Formula & Case & Theory & Remark & Result \\
\hline
free-standing (110) slab of tetragonal (P42/nmc) Hf$_{0.5}$Zr$_{0.5}$O$_{2}$ with 6 cation layers & indexed on a 3.6 × 3.6 × 5.2 Å cell, Hf and Zr in alternate planes, with 1 × (3 O replaced by 2 N) on each face per 26 Å² cell & r²SCAN on r²SCAN+rVV10 geometries & not checked against measurements; the film left that phase as it relaxed, and what it became depends on the search & surface excess energy per unit area, averaged over the top and bottom surfaces and referenced to the crystal and free NH$_{3}$ and H$_{2}$O at 0 K 4.560 J/m2; E$_{rel}$ w.r.t. bulk monoclinic P21/c, NH$_{3}$(g) and H$_{2}$O(g) at 0 K 1358.1 meV per cation; substitution energy relative to the bare film per 3 O replaced with 2 N, with NH$_{3}$ as reactant and H$_{2}$O as product (negative if favourable) 4.321 eV; unsigned vacuum potential jump ΔV$_{vac}$ between opposite faces 0.04 eV \\
a free-standing (101) film of 8 cation layers cut from non-polar orthorhombic (Pbcn) ZrO2 & indexed on a 5.0 × 5.6 × 5.2 Å cell, bare & one-shot HSE06 on r²SCAN+rVV10 orbitals and geometries & not checked against measurements; the Pbcn crystal isn't quite a minimum; the film left that phase as it relaxed, and what it became depends on the search & surface excess energy per unit area relative to the parent crystal, averaged over both sides 1.095 J/m2; energy with respect to the bulk monoclinic (P21/c) phase 454.9 meV per cation \\
free-standing (112) slab of tetragonal (P42/nmc) HfO$_{2}$ with 8 cation layers & indexed using lattice constants 3.6 × 3.6 × 5.2 Å, uncoated, variable-cell relaxation in plane, as-cut area basis & LDA on r²SCAN+rVV10 geometries & not checked against measurements; the film left that phase as it relaxed, and what it became depends on the search & surface excess energy per unit area relative to the parent crystal, averaged over both sides 1.405 J/m2; energy with respect to the bulk monoclinic (P21/c) phase 513.1 meV per cation; unsigned vacuum potential jump ΔV$_{vac}$ between opposite faces 0.01 eV \\